DFT results

| crystal | case | method | remark | O 1s XPS binding energy shift (initial-state approximation) referenced to the mean of all O sites in the defect-free film [eV] | initial-state contribution to the O 1s binding energy shift, referenced to the same atom with no defect present [eV] |
|---|---|---|---|---|---|
| amorphous InGaZnO4 of low density (4.75 g/cm³) | O atom (bonded to 2 Ga and 1 Zn; 3.79 Å from the defect) at interstitial H (charge -1; as a hydroxyl; nearest metals Zn at 2.5 Å, In at 2.8 Å, Ga at 2.9 Å, In at 2.9 Å and Ga at 3.5 Å) | r2SCAN meta-GGA | not checked against measurements; a learned potential made the glass; it may ionize in a larger cell; metals trap two of the electrons, and in HSE06 such forms are almost never as stable as charge +1; includes a lasting rearrangement of the glass; without the cell's charged background, about 0.2 eV higher per unit of positive charge; with the core hole its sign may differ | 0.20 | 0.14 |